{"formula": "the reaction AlH3(N(CH3)3)* → AlH2(N(CH3)3)* + H* on Ru(0001) precovered with 1.3 hfac per nm²", "case": "1.59 nm² cell, hfac: hexafluoroacetylacetonate", "xc": "harmonic transition-state theory on r²SCAN+rVV10//rev-vdW-DF2", "remark": "the same calculation in rev-vdW-DF2 missed its lab check on clean surfaces' barriers; may be too fast, as any rise to the separated fragments isn't counted", "base-10 logarithm of the reaction probability per incident gas molecule at 300 °C, if not blocked by the layer": 0.0}
{"formula": "the reaction CH3OH* → CH3O* + H* on Mo(321) precovered with 1.8 acac per nm²", "case": "1.67 nm² cell, acac: acetylacetonate", "xc": "harmonic transition-state theory on rev-vdW-DF2", "remark": "this method missed its lab check on clean surfaces' barriers; the layer has a lower arrangement that the search missed; any barrier to entering the layer is left out", "base-10 logarithm of the reaction probability per incident gas molecule at 300 °C, if not blocked by the layer": 0.0}